Computed values

Within GGA-PBEsol, Ga3NPAs (space group P3m1) is found to have a density of 5.089 g/cm^3, a mean NN distance of 2.171 Å, an a of 3.687 Å, a cell length c of 9.118 Å and a first-shell ⟨d⟩ at the Ga site of 2.241 Å.
HfTaGa4 (space group Pmmm) was studied in GGA-PBE, where its density equals 10.11 g/cm^3, its mean NN distance equals 2.664 Å, its a equals 2.914 Å, its unit cell dimension b equals 4.054 Å, its cell length c equals 8.871 Å and its Ta-site bond length averaged over the 14 nearest neighbours equals 2.983 Å.
Within GGA-PBE, CdAs2 (space group Pna21) is found to have a density of 5.085 g/cm^3, a mean NN distance of 2.518 Å, an a of 10.48 Å, a unit cell dimension b of 5.777 Å, a cell length c of 5.656 Å and an As-site bond length averaged over the 2 nearest neighbours of 2.464 Å. Experimentally, CdAs2 (tetragonal, I4122) has a density of 5.88 g/cm³.
Co7Sn4 (space group P-6m2) was studied in GGA-PBE, where its density equals 9.100 g/cm^3, its mean NN distance equals 2.496 Å, its a equals 4.269 Å, its cell length c equals 10.26 Å and its first-shell ⟨d⟩ at the Co site equals 2.712 Å.
Within GGA-PBE, CdZnSeTe (space group Pm) is found to have a density of 5.386 g/cm^3 and a mean NN distance of 2.603 Å.
Within LDA, CdSiP2 (space group P3m1) is found to have a density of 4.017 g/cm^3, a mean NN distance of 2.285 Å, an a of 3.841 Å, a cell length c of 6.548 Å and a P-site bond length averaged over the 4 nearest neighbours of 2.391 Å. In experiments on CdSiP2 (chalcopyrite, I-42d), the density is 4 g/cm³.
Within GGA-PBEsol, MgGeCS (space group Pmm2) is found to have a density of 3.497 g/cm^3, a mean NN distance of 2.104 Å, an a of 3.347 Å, a unit cell dimension b of 3.630 Å, a cell length c of 5.511 Å and a Mg-site bond length averaged over the 2 nearest neighbours of 2.167 Å.
K6MnCl8 (space group Fm-3m) was studied in GGA-PBE, where its density equals 1.952 g/cm^3, its mean NN distance equals 2.879 Å, its a equals 12.49 Å and its K-site bond length averaged over the 6 nearest neighbours equals 3.153 Å.
Within GGA-PBEsol, MoCo2 (space group P63/mmc) is found to have a density of 10.19 g/cm^3, a mean NN distance of 2.422 Å, an a of 4.619 Å, a cell length c of 7.545 Å and a Mo-site bond length averaged over the 16 nearest neighbours of 2.737 Å.
Within GGA-PBE, Sc3YAlN5 (space group R3m) is found to have a density of 4.624 g/cm^3, a mean NN distance of 2.240 Å, an a of 3.199 Å, a cell length c of 38.99 Å and an Y-site bond length averaged over the 6 nearest neighbours of 2.362 Å.
Within r²SCAN, ScTaZnAs (space group Pmmn) is found to have a density of 8.147 g/cm^3, a mean NN distance of 2.607 Å, an a of 3.586 Å, a unit cell dimension b of 5.304 Å, a cell length c of 7.848 Å and a Zn-site bond length averaged over the 6 nearest neighbours of 2.682 Å.
Within GGA-PBEsol, YScInN3 (space group P3m1) is found to have a density of 6.353 g/cm^3, a mean NN distance of 2.306 Å, an a of 3.322 Å, a cell length c of 7.950 Å and an In-site bond length averaged over the 6 nearest neighbours of 2.342 Å.
ordered HgS0.5Se0.5 (space group P-4m2) was studied in GGA-PBE, where its density equals 7.360 g/cm^3, its mean NN distance equals 2.637 Å, its a equals 4.339 Å, its cell length c equals 6.139 Å and its Hg-site bond length averaged over the 4 nearest neighbours equals 2.658 Å.
Si3C (space group R3m) was studied in GGA-PBE, where its density equals 2.680 g/cm^3, its mean NN distance equals 2.035 Å, its a equals 3.414 Å, its cell length c equals 17.73 Å and its first-shell ⟨d⟩ at the Si site equals 2.145 Å.
YAl3N4 (space group Pm-3m) was studied in GGA-PBEsol, where its density equals 4.552 g/cm^3, its mean NN distance equals 2.176 Å, its a equals 4.351 Å and its Al-site bond length averaged over the 6 nearest neighbours equals 2.176 Å.
Within GGA-PBEsol, SiPt (space group I-4m2) is found to have a density of 12.09 g/cm^3, a mean NN distance of 2.467 Å, an a of 4.742 Å, a cell length c of 2.727 Å and a Pt-site bond length averaged over the 6 nearest neighbours of 2.554 Å. In experiments on SiPt (MnP type, Pnma), the density is 12.394 g/cm³ (X-ray density).
Within GGA-PBE, corundum-type Ti2O3 (space group R-3c) is found to have a density of 4.530 g/cm^3, a mean NN distance of 2.022 Å, an a of 5.103 Å, a cell length c of 14.02 Å and a min. NN distance for Ti of 2.022 Å. In the lab, it shows a density of 4.574 g/cm³ (X-ray) and a = 5.157, c = 13.61 Å (corundum, 296 K, X-ray diffraction).
Within GGA-PBE, InGa3Sb4 (space group P-43m) is found to have a density of 5.335 g/cm^3, a mean NN distance of 2.723 Å, an a of 6.320 Å and a Sb-site bond length averaged over the 4 nearest neighbours of 2.738 Å.
Ag2CO3 (space group C2/m) was studied in GGA-PBEsol, where its density equals 6.047 g/cm^3, its mean NN distance equals 1.683 Å, its a equals 9.194 Å, its unit cell dimension b equals 5.075 Å, its cell length c equals 6.971 Å and its angle between the a and c axes of the conventional cell equals 111.4 deg. In the lab, Ag2CO3 (P21/m) shows a density of 6.08 g/cm³ (298 K).
Within rVV10, CrMo3O12 (space group Pm) is found to have a density of 4.358 g/cm^3, a mean NN distance of 1.747 Å, an a of 3.992 Å, a unit cell dimension b of 3.649 Å, a cell length c of 13.91 Å and an angle between the a and c axes of the conventional cell of 90.01 deg.
Ru3HgC (space group Pm-3m) (-2% uniaxial strain along [110]) was studied in GGA-PBE, where its density equals 12.50 g/cm^3, its mean NN distance equals 2.204 Å, its shortest C–neighbor distance in the first coordination shell equals 2.041 Å, its distance from carbon to the furthest atom in its first coordination sphere equals 2.056 Å and its ⟨ε⊥⟩ equals 0.655 %.
Ta2ZnSi (space group Pmmm) was studied in GGA-PBE, where its density equals 11.92 g/cm^3, its mean NN distance equals 2.799 Å, its a equals 2.839 Å, its unit cell dimension b equals 3.917 Å, its cell length c equals 5.704 Å and its Si-site bond length averaged over the 12 nearest neighbours equals 2.810 Å.
Rb2InCuCl6 (space group Fm-3m) (-1.2% biaxial strain in the (001) plane) was studied in r²SCAN, where its density equals 3.652 g/cm^3, its mean NN distance equals 2.689 Å, its shortest Cu–neighbor distance in the first coordination shell equals 2.444 Å, its distance from copper to the furthest atom in its first coordination sphere equals 2.598 Å and its strain along the (001) plane normal equals 1.758 %.
gamma-Si3N4 (space group Fd-3m) (+1% biaxial strain in the (001) plane) was studied in GGA-PBE, where its density equals 3.896 g/cm^3, its mean NN distance equals 1.820 Å, its shortest Si–neighbor distance in the first coordination shell equals 1.795 Å, its distance from silicon to the furthest atom in its first coordination sphere equals 1.906 Å and its strain along the (001) plane normal equals -0.707 %. As measured, unstrained Si3N4 (γ, Fd-3m) has a density of 4 g/cm³.
Within GGA-PBE, ordered Ga0.8Al0.2P (space group R3m) is found to have a density of 3.669 g/cm^3, a mean NN distance of 2.382 Å, an a of 3.893 Å, a cell length c of 47.66 Å and a Ga-site bond length averaged over the 4 nearest neighbours of 2.384 Å.
LiWO2 (space group R-3m) was studied in GGA-PBEsol, where its density equals 10.38 g/cm^3, its mean NN distance equals 2.068 Å, its a equals 2.754 Å, its cell length c equals 16.27 Å and its W-site bond length averaged over the 6 nearest neighbours equals 2.134 Å.
Within GGA-PBEsol, InB2N3 (space group Cmc2_1) is found to have a density of 5.968 g/cm^3, a mean NN distance of 1.667 Å, an a of 2.778 Å, a unit cell dimension b of 16.16 Å, a cell length c of 4.424 Å and an In-site bond length averaged over the 4 nearest neighbours of 2.152 Å.
Within GGA-PBE, HfNbSi2 (space group Pmmn) is found to have a density of 8.068 g/cm^3, a mean NN distance of 2.637 Å, an a of 3.687 Å, a unit cell dimension b of 7.547 Å, a cell length c of 4.845 Å and a Nb-site bond length averaged over the 10 nearest neighbours of 2.819 Å.
Within GGA-PBE, HfZr2TiSe8 (space group P-42m) is found to have a density of 6.100 g/cm^3, a mean NN distance of 2.597 Å, an a of 6.620 Å, a cell length c of 6.463 Å and a first-shell ⟨d⟩ at the Se site of 2.669 Å.
Within GGA-PBE, YScIn2N4 (space group P-1) is found to have a density of 6.637 g/cm^3, a mean NN distance of 2.304 Å, an a of 5.799 Å, a unit cell dimension b of 6.646 Å and a cell length c of 6.649 Å.
Within GGA-PBEsol, HfGeSi2O8 (space group Cmm2) is found to have a density of 6.443 g/cm^3, a mean NN distance of 1.821 Å, an a of 6.128 Å, a unit cell dimension b of 6.322 Å, a cell length c of 5.792 Å and a Hf-site bond length averaged over the 6 nearest neighbours of 2.028 Å.
BaZnCd2O4 (space group P4/mmm) was studied in GGA-PBEsol, where its density equals 6.745 g/cm^3, its mean NN distance equals 2.286 Å, its a equals 4.291 Å, its cell length c equals 6.573 Å and its Zn-site bond length averaged over the 8 nearest neighbours equals 2.595 Å.